Simulation summary

TASK run on interstitial Ga near the a-HfO2/a-In3GaZn2O8 interface, 0.0 Å into the amorphous In3GaZn2O8 from interface 2, bonded to 4 O at charge +3, bonded to 1 Ga + 3 O at charge +1 (remark: one site in one model; a metastable level in HSE06; the glass itself may hold the carrier; includes a wider rearrangement of the stack; not converged with the cell's size; the same calculation in HSE06 missed its lab check) finished: E(+2/+1) − EV, with EV of amorphous In3GaZn2O8 = 1.63 eV